First-principles data

wurtzite aluminium nitride, Mo_{Al} defect, charge -1, 4 unpaired electrons, no free-carrier scattering, 1e20 defects/cm³, averaged over directions | r²SCAN + T-matrix and Boltzmann transport (remark: this method missed its lab check on dopants that give free carriers; the defect's scattering is probably a little low; leaves out scattering by the defect's spin or reorientation; rough, as an atom is too loosely held to be harmonic) | lattice thermal conductivity reduction at 300 K 70 % | additional thermal resistivity at 300 K 6.8 m K/kW
cubic BAs in F-43m, interstitial Mo, neutral, 1e20 defects/cm³ | PBEsol (partly with r²SCAN force constants) + T-matrix and Boltzmann transport (remark: the same calculation in r2SCAN missed its lab check; from a small supercell, whose images affect the defect strongly; the force constants are rough) | lattice thermal conductivity reduction at 300 K 93 % | additional thermal resistivity at 300 K 10 m K/kW
C in Fd-3m, La on C's site, neutral, 1 unpaired electron, 1e20 defects/cm³ | PBEsol (partly with r²SCAN force constants) + T-matrix and Boltzmann transport (remark: the same calculation in r2SCAN missed its lab check; leaves out scattering by the defect's spin or reorientation; rough, as its electronic state depends on the k-points; the force constants are rough; sensitive to a small gap between the defect's levels) | lattice thermal conductivity reduction at 300 K 84 % | additional thermal resistivity at 300 K 2.3 m K/kW
3C-carborundum, Cl_{C} defect, charge +2, 1 unpaired electron, no free-carrier scattering, 1e20 defects/cm³ | PBEsol (partly with r²SCAN force constants) + T-matrix and Boltzmann transport (remark: the same calculation in r2SCAN missed its lab check on dopants that give free carriers; the defect's scattering is probably a little low; leaves out scattering by the defect's spin or reorientation; may not be converged in the phonon mesh; from a small supercell, whose images affect the defect strongly) | lattice thermal conductivity reduction at 300 K 53 % | additional thermal resistivity at 300 K 2.4 m K/kW
beta-Si3N4 in P63/m, Cd on Si's site, charge -2, no free-carrier scattering, 1e20 defects/cm³, averaged over directions | HSE06 (partly with r²SCAN force constants) + T-matrix and Boltzmann transport (remark: the same calculation in r2SCAN missed its lab check on dopants that give free carriers; the defect's scattering is probably a little low; this method makes the pure crystal's conductivity far too high; a defect's relative effect may be much too large) | lattice thermal conductivity reduction at 300 K 73 %
m-zirconium oxide, C_{O} defect, threefold O site, charge -2, no free-carrier scattering, 1e20 defects/cm³, averaged over directions | PBEsol (partly with r²SCAN force constants) + T-matrix and Boltzmann transport (remark: the same calculation in r2SCAN missed its lab check on dopants that give free carriers; the defect's scattering is probably a little low; the host's anharmonic force constants fit less well than usual) | lattice thermal conductivity reduction at 300 K 13 % | additional thermal resistivity at 300 K 13 m K/kW
argutite (germanium oxide), W_{Ge} defect, charge +1, 1 unpaired electron, no free-carrier scattering, 1e20 defects/cm³, averaged over directions | HSE06 (partly with r²SCAN force constants) + T-matrix and Boltzmann transport (remark: the same calculation in r2SCAN missed its lab check on dopants that give free carriers; the defect's scattering is probably a little low; leaves out scattering by the defect's spin or reorientation) | lattice thermal conductivity reduction at 300 K 23 % | additional thermal resistivity at 300 K 5.9 m K/kW
diamond cubic Si in Fd-3m, interstitial Ta, charge +2, 3 unpaired electrons, no free-carrier scattering, 1e20 defects/cm³ | PBEsol (partly with r²SCAN force constants) + T-matrix and Boltzmann transport (remark: the same calculation in r2SCAN missed its lab check on dopants that give free carriers; leaves out scattering by the defect's spin or reorientation) | lattice thermal conductivity reduction at 300 K 69 % | additional thermal resistivity at 300 K 17 m K/kW
zinc-blende boron monophosphide in F-43m, H_{P} defect, charge +2, H relaxed off the site, no free-carrier scattering, 1e20 defects/cm³ | HSE06 (partly with r²SCAN force constants) + T-matrix and Boltzmann transport (remark: the same calculation in r2SCAN missed its lab check on dopants that give free carriers; from a small supercell, whose images affect the defect strongly) | lattice thermal conductivity reduction at 300 K 73 % | additional thermal resistivity at 300 K 5.1 m K/kW
wurtzite gallium(III) nitride in P63mc, Zn_{i} defect, neutral, 1e20 defects/cm³, averaged over directions | r²SCAN + T-matrix and Boltzmann transport (remark: this method missed its lab check) | lattice thermal conductivity reduction at 300 K 58 % | additional thermal resistivity at 300 K 5.9 m K/kW
cassiterite (stannic oxide), Ni_{i} defect, charge +2, 2 unpaired electrons, no free-carrier scattering, 1e20 defects/cm³, averaged over directions | PBEsol (partly with r²SCAN force constants) + T-matrix and Boltzmann transport (remark: the same calculation in r2SCAN missed its lab check on dopants that give free carriers; the defect's scattering is probably a little low; leaves out scattering by the defect's spin or reorientation) | lattice thermal conductivity reduction at 300 K 28 % | additional thermal resistivity at 300 K 10 m K/kW
ZB indium(III) arsenide, Au_{In} defect, neutral, 2 unpaired electrons, 1e20 defects/cm³ | r²SCAN + T-matrix and Boltzmann transport (remark: this method missed its lab check; leaves out scattering by the defect's spin or reorientation; the host's gap nearly or wholly closes in this functional; sensitive to a small gap between the defect's levels) | lattice thermal conductivity reduction at 300 K 62 % | additional thermal resistivity at 300 K 68 m K/kW